Simulation summary

According to PET-OMAD-S (machine-learned potential), Cd8SeSTe6 [Pm] has a polycrystalline shear wave velocity of 1.578 km s⁻¹ and an elastic-constant Debye temperature TD of 166.1 K.
According to r²SCAN, TaFe4Zn [F-43m] has a N(E) within ~0.4 eV of EF of 0.634 states/eV per atom, a spin polarization P close to the Fermi level of -8.58 % and a maximum atom-resolved spin moment of 2.216 μB.
According to GGA-PBEsol, ZrTi6Sn3Si [R3m] has a N(E) within ~0.4 eV of EF of 0.949 states/eV per atom and a ΔE_mix vs. R-3m ZrTi6Sn4 and R-3m ZrTi6Si4 of -11.55 meV atom⁻¹.
At the HSE06 level, In5GaP2Sb4 [Pmm2] shows a calculated largest energy gap near the Fermi level of 0.280 eV and a calculated occupied-unoccupied gap of 0.280 eV.
At the HSE06 level, the neutral point defect V_{H} in tetragonal sodium alanate (60-atom host supercell) shows a calculated largest energy gap near the Fermi level of 2.462 eV, a calculated occupied-unoccupied gap of 1.995 eV, a total spin moment ms of the cell of 1 μB and a maximum atom-resolved spin moment of 0.055 μB.
At the GGA-PBEsol level, a (101) slab of BaIn2Te4 [P4/nbm] (10.9 Å slab) shows an IP of 5.17 eV.
According to r²SCAN, the point defect Cu_{Co} in inverse Heusler Mn2CoGe (sublattice concentration 1/8) (remark: doubtful) has a substitution energy E_sub of 0.36 eV.
According to r²SCAN, a (100) slab of Y3CuO [Cmcm] (5.3 Å slab) has an E_vac − EF of 2.83 eV.
According to MACE-MPA-0 (machine-learned potential), Sc2Cu2Bi [P4/mbm] has a lowest optical phonon frequency at Γ (imaginary shown as negative) of 61.06 cm⁻¹.
At the r²SCAN level, a (10-11) slab of Nb6Mn7 [R-3m] (8.2 Å slab) (remark: doubtful) shows an E_vac − EF of 4.14 eV.
According to MACE-MPA-0+D3(BJ) (machine-learned potential), the neutral point defect V_{Hf} (site 1 of 2) in Hf3ZrO8 [I-42m] (24-atom supercell, referenced to the pure elements) has an E_form of 16.47 eV.
At the GGA-PBEsol level, a (110) slab of Ir4RhAl5 [P4/mmm] (6.3 Å slab) (remark: doubtful) shows a N(E) within ~0.2 eV of EF of 0.474 states/eV per atom.
At the rev-vdW-DF2 level, the point defect Cd_{Au} in Co2AuSi4 [R-3m] (sublattice concentration 1/4) (remark: doubtful: it includes the strain energy of another functional's geometry) shows a substitution energy E_sub of 0.44 eV.
At the GGA-PBEsol level, Rb3AuSn4 [Pmmn] shows a calculated direct band gap of 0.727 eV.
At the r2SCAN+SOC level, a (100) slab of Zn2Ga2Al3 [C2/m] (11.4 Å slab) shows a N(E) within ~0.2 eV of EF of 0.358 states/eV per atom.
At the PET-OMat-S (machine-learned potential) level, the point defect Pt_{Ga} in rock-salt gallium nitride [Fm-3m] (sublattice concentration 1/27) shows a substitution energy E_sub of 2.53 eV.